Calculated properties

PBEsol gives CsCl-type ScAg (remark: doubtful: the average over energy may be far from the value at the Fermi level itself, and can even change the other way) a D(E) averaged from about 0.4 eV below to about 0.4 eV above E$_F$ of 0.985 states/eV per atom.
r²SCAN gives a neutral missing selenium atom (VSe) (site 2 of 4) in Ag1 Fe1 Ga4 Se8 (C2) (28-atom cell) a D(E) averaged from about 0.4 eV below to about 0.4 eV above E$_F$ of 0.040 states/eV per atom, a spin polarization near E$_F$ of -71.64 %, a total spin moment per cell of 8 μ_B and a highest spin moment of any atom of 3.292 μ_B.
HSE06 predicts that an ultrathin sheet of As2 S2 Se1 has an ionization energy of 6.37 eV.
PBE+D3 gives a sheet of Hg2GeO4 (Fddd) (2 layers) an ionization energy of 6.73 eV.
PBE+D3(BJ) gives Hf2ZrS4Se2 (C2/m) a unit cell dimension a of 13.42 Å, a lattice parameter b of 3.651 Å and a unit-cell parameter c of 8.577 Å.
HSE06@PBE predicts that Ge1 O4 Zr1(100) (C2/m) (5.6 Å film) has an ionization energy of 7.88 eV.
optB86b-vdW predicts that Ge1 Si1 W1(100) (I4mm) (11.4 Å film) has an E$_{vac}$ − E$_F$ of 5.05 eV.
PBE gives a neutral As-on-Sb antisite (site 1 of 2) in Ga5P2AsSb2 (Cm) (30-atom cell) a theoretical largest eigenvalue gap in the neighborhood of the Fermi level of 0.494 eV and a theoretical highest occupied to lowest unoccupied eigenvalue gap of 0.494 eV.
LDA predicts that Pb1 Pd2 Y2 (P4/mbm) (remark: doubtful) has a D(E) averaged from about 0.2 eV below to about 0.2 eV above E$_F$ of 0.560 states/eV per atom.
r²SCAN gives As substituting for Ge (site 2 of 3) in Si5C2Ge3 (Cm) (1 in 9) a unit cell dimension a of 11.65 Å, a lattice parameter b of 3.579 Å, a unit-cell parameter c of 8.845 Å, an average bond length at the dopant site (4 nearest neighbors) of 2.353 Å and a relative change in volume per atom of -0.396 %.
MACE-MPA-0 (machine-learned potential) predicts that the (110) surface of HfSnO4 (I41md) (7.2 Å film) has a γ$_{surf}$ of 1.10 J/m2.
PET-MAD-S 1.6 (machine-learned potential) gives Al1 F6 Ga1 (R$\bar{3}$) a θ$_D$ from the mean sound velocity of 546.8 K.